First-principles data

compound & space group & system & method & remark & result \\
\hline
TaNbN2 & P-6 & C_N defect (next to 2 Nb and 3 Ta), 1 in 18 & GGA-PBE & doubtful: it includes the strain energy of another functional's geometry & energy of substitution 1.47 eV \\
Al2MnCu & P4/mmm & - & WC & - & net magnetization 0.54 Bohr magnetons per atom \\